Simulation summary

cubic AuPF₆ [F-43m] by r2SCAN meta-GGA -> relative total energy (Fm-3m phase taken as zero) -34.68 meV atom⁻¹
monoclinic TaPb₂ScO₆ [P2₁/c] by DFT-LDA (remark: doubtful: it includes the strain energy of another functional's geometry) -> relative total energy (Fm-3m phase taken as zero) -27.96 meV atom⁻¹
tetragonal SnK₂I₆ [P4/mnc] by r2SCAN+D3(BJ) (remark: doubtful: it includes the strain energy of another functional's geometry) -> relative total energy (Fm-3m phase taken as zero) -26.57 meV atom⁻¹
Ba2BiTaO6 [C2/m] by r2SCAN meta-GGA (remark: doubtful: it includes the strain energy of another functional's geometry) -> relative total energy (Fm-3m phase taken as zero) -14.49 meV atom⁻¹
tetragonal SnCs₂Cl₆ [I4/mmm], started as P4/mnc by vdW-DF-cx (remark: doubtful: it includes the strain energy of another functional's geometry) -> relative total energy (Fm-3m phase taken as zero) 0.01 meV atom⁻¹